{"formula": "Rh₅In₂As", "sg": "No. 55", "xc": "DFT (r2SCAN)", "number of electrons in occupied 4d states per Rh atom": 8.4, "barycentre of the filled part of the Rh 4d band referenced to the Fermi energy [eV]": -2.37, "number of electrons in occupied 5s states per In atom": 1.0, "barycentre of the filled part of the In 5s band referenced to the Fermi energy [eV]": -6.72, "number of electrons in occupied 5p states per In atom": 2.0, "barycentre of the filled part of the In 5p band referenced to the Fermi energy [eV]": -3.86}
{"formula": "spinel zinc rhodium oxide", "xc": "DFT (r2SCAN)", "Vzz at the Zn nucleus [×10²¹ V/m²]": 0.00, "Vzz at the Rh nucleus [×10²¹ V/m²]": -2.41, "EFG asymmetry parameter η at the Rh site": 0.00, "Vzz at the O nucleus [×10²¹ V/m²]": 0.85, "EFG asymmetry parameter η at the O site": 0.00, "O quadrupolar coupling constant CQ (absolute value) [MHz]": 0.527}
{"formula": "DyRu₂SiC", "sg": "No. 63", "xc": "DFT (r2SCAN)", "bulk modulus K [GPa]": 198}
{"formula": "Ba₂GaMoO₆", "sg": "No. 139", "xc": "r²SCAN+U", "B/G ratio": 1.91, "longitudinal wave velocity [km/s]": 6.35, "shear wave velocity [km/s]": 3.53, "Debye sound velocity vD [km/s]": 3.93, "TD [K]": 498, "minimal lattice thermal conductivity (k_min) [W m⁻¹ K⁻¹]": 1.4}
{"formula": "Ba3Pd2Ga4", "sg": "P-6m2", "xc": "DFT (r2SCAN)", "average Bader volume of Ba [Å3]": 29.1, "average Bader volume of Pd [Å3]": 27.5, "average Bader volume of Ga [Å3]": 27.3}
{"formula": "LiCuPa₂S₅", "sg": "No. 36", "xc": "DFT (r2SCAN)", "energy separation to the next valence band of the same spin [eV]": 0.00}
{"formula": "TlNi2S2", "sg": "I4/mmm", "xc": "DFT (r2SCAN)", "ε2^inter(3 eV)": 6.0, "ε2^inter(5 eV)": 7.7}
{"formula": "Th₅Pb₄", "sg": "No. 193", "xc": "DFT (r2SCAN)", "ε2^inter(0.5 eV)": 47, "ε2^inter(0.75 eV)": 47, "ε2^inter(1 eV)": 32, "ε2^inter(1.25 eV)": 31, "ε2^inter(1.5 eV)": 29, "ε2^inter(2 eV)": 23}
{"formula": "Y₆ZnTe₅", "sg": "No. 12", "xc": "r²SCAN+rVV10", "number of electrons in occupied 5p states per Te atom": 4.6, "barycentre of the filled part of the Te 5p band referenced to the Fermi energy [eV]": -4.30}
{"formula": "YCo₃ZnB", "sg": "No. 191", "xc": "DFT (r2SCAN)", "spectral reflectance R(λ) at 450 nm [%]": 47, "spectral reflectance R(λ) at 550 nm [%]": 53, "spectral reflectance R(λ) at 633 nm [%]": 56, "spectral reflectance R(λ) at 650 nm [%]": 56}
{"formula": "C10H14F6N2O4V2", "sg": "P-1", "xc": "r²SCAN+rVV10", "m*h (2° off [11̄0]) [m_0]": 35}
{"formula": "tellurium disulfide", "sg": "No. 164", "xc": "r²SCAN+rVV10", "Vzz at the Te nucleus [×10²¹ V/m²]": 1.66, "EFG asymmetry parameter η at the Te site": 0.00, "Vzz at the S nucleus [×10²¹ V/m²]": -0.23, "EFG asymmetry parameter η at the S site": 0.00, "S quadrupolar coupling constant CQ (absolute value) [MHz]": 0.379, "position of the highest-frequency peak in the sulfur NQR spectrum [MHz]": 0.190}
{"formula": "Na₃V₅Se₁₀", "sg": "No. 1", "xc": "DFT (r2SCAN)", "E_above_hull [meV per atom]": 0.0, "E_coh per atom [eV atom⁻¹]": 3.95, "calculated density [g cm⁻³]": 4.59, "measured": "Na0.6VSe2 (alloy, type I, Na0.55TiS2 type, R3m): density = 4.76 g/cm³ (300 K, X-ray density, X-ray diffraction)"}
{"formula": "ZnIr₂Te₄", "sg": "No. 227", "xc": "r²SCAN+rVV10", "calculated Eg [eV]": 0.65}
{"formula": "La₁₂SnSi₆", "sg": "No. 204", "xc": "DFT (r2SCAN)", "cell volume per atom [A^3/atom]": 30.7}
{"formula": "MnVO4", "sg": "Imma", "xc": "r²SCAN+U", "c-axis hole effective mass [m_0]": 3.4, "m*h,a [m_0]": 3.7, "b-axis hole mass mh,b [m_0]": 19}
{"formula": "CaPdBi", "sg": "Pnma", "xc": "DFT (r2SCAN)", "free-carrier plasma energy without interband screening [eV]": 3.54, "minimum unscreened plasma energy over polarizations [eV]": 3.09, "lowest plasmon energy [eV]": 11.50, "percentage of solar radiation absorbed by an opaque slab [%]": 54, "visible light transmittance of a 10 nm film [%]": 37, "hyperbolic bandwidth [eV]": 0.00}
{"formula": "MgPtAl2", "sg": "Cmcm", "xc": "DFT (r2SCAN)", "E_form [eV atom⁻¹]": -0.77}
{"formula": "AuIn₅Se₈", "sg": "No. 5", "xc": "r²SCAN+rVV10", "electron effective mass m* [m_0]": 0.11}
{"formula": "Na2CrSiO4(CO3)", "sg": "P21/m", "xc": "r²SCAN+U", "Cr quadrupolar coupling constant CQ (absolute value) [MHz]": 26.7, "position of the highest-frequency peak in the chromium NQR spectrum [MHz]": 14.5, "Vzz at the Si nucleus [×10²¹ V/m²]": 1.50, "EFG asymmetry parameter η at the Si site": 0.11, "Vzz at the C nucleus [×10²¹ V/m²]": 2.84, "EFG asymmetry parameter η at the C site": 0.42}
{"formula": "C₁₈H₃₆Cl₄N₈O₆Pt", "sg": "No. 2", "xc": "hybrid DFT (HSE06)", "calculated min. direct gap [eV]": 3.29, "calculated band gap including spin-orbit coupling [eV]": 3.34, "calculated smallest same-k valence-to-conduction gap with SOC [eV]": 3.34}
{"formula": "Sc₄Si₃", "sg": "No. 220", "xc": "DFT (r2SCAN)", "ε2^inter(3 eV)": 14, "ε2^inter(5 eV)": 6.9}
{"formula": "La₃CF₅", "sg": "No. 15", "xc": "DFT (r2SCAN)", "number of electrons in occupied 2p states per F atom": 5.5, "occupied F 2p band center relative to the valence band maximum [eV]": -6.31}
{"formula": "K₃ScCr₂S₆", "sg": "No. 12", "xc": "DFT (r2SCAN)", "mean local plus induced spin moment per Cr atom [μB]": 3}
{"formula": "CsNaAgF₆", "sg": "No. 5", "xc": "DFT (r2SCAN)", "shortest Ag–F bond length [Å]": 1.92, "shortest Na–F bond length [Å]": 2.26, "shortest Cs–F bond length [Å]": 2.95}
{"formula": "LaRuPdSi2", "sg": "I-4m2", "xc": "DFT (r2SCAN)", "single-crystal elastic constant C11 [GPa]": 233, "single-crystal elastic constant C12 [GPa]": 109, "single-crystal elastic constant C13 [GPa]": 86.7, "single-crystal elastic constant C33 [GPa]": 157, "single-crystal elastic constant C44 [GPa]": 96.2, "single-crystal elastic constant C66 [GPa]": 116}
{"formula": "LaZnAl", "sg": "No. 62", "xc": "DFT (r2SCAN)", "number of electrons in occupied 5d states per La atom": 2.5, "barycentre of the filled part of the La 5d band referenced to the Fermi energy [eV]": -2.21, "number of electrons in occupied 4f states per La atom": 0.2, "barycentre of the filled part of the La 4f band referenced to the Fermi energy [eV]": -1.45, "number of electrons in occupied 3d states per Zn atom": 9.9, "barycentre of the filled part of the Zn 3d band referenced to the Fermi energy [eV]": -7.46}
{"formula": "PrCo₄B₄", "sg": "No. 86", "xc": "DFT (r2SCAN)", "remark": "4f levels left out", "calculated Eg [eV]": 0.00}
{"formula": "Sr₂MnF₆", "sg": "No. 136", "xc": "r²SCAN+U", "m(Mn) [μB]": 4.29}
{"formula": "Rb2Ag2USe4", "sg": "C2/m", "xc": "hybrid DFT (HSE06)", "calculated Eg [eV]": 1.95}
{"formula": "VNiZn₂", "sg": "No. 123", "xc": "DFT (r2SCAN)", "Vzz at the V nucleus [×10²¹ V/m²]": 0.51, "EFG asymmetry parameter η at the V site": 0.00, "V quadrupolar coupling constant CQ (absolute value) [MHz]": 0.645, "position of the highest-frequency peak in the vanadium NQR spectrum [MHz]": 0.138, "Vzz at the Ni nucleus [×10²¹ V/m²]": 2.26, "EFG asymmetry parameter η at the Ni site": 0.00}
{"formula": "K₂Tl₂IrO₆", "sg": "No. 12", "xc": "DFT (r2SCAN)", "number of electrons in occupied 5d states per Ir atom": 6.5, "barycentre of the filled part of the Ir 5d band referenced to the Fermi energy [eV]": -3.89, "number of electrons in occupied 2p states per O atom": 4.9, "barycentre of the filled part of the O 2p band referenced to the Fermi energy [eV]": -3.63}